How well do first-principles methods describe kesterite Cu2ZnSnSe4?

Band gap
- calculated, TM: 0.00 eV
- calculated, SG4: 0.00 eV
- calculated, PBE0: 1.40 eV
- calculated, HISS+SOC: 1.09 eV
- calculated, PBEsol: 0.00 eV
- calculated, HSE06: 0.80 eV
- calculated, BLYP+D3: 0.00 eV
- calculated, PBE+D3: 0.00 eV
- calculated, PW91: 0.00 eV
- calculated, PBE: 0.00 eV
- calculated, r2SCAN0: 1.61 eV
- calculated, r²SCAN: 0.07 eV
- calculated, LDA (VWN): 0.00 eV
- calculated, LDA: 0.00 eV
- measured: 1.0 eV (kesterite, approximate value)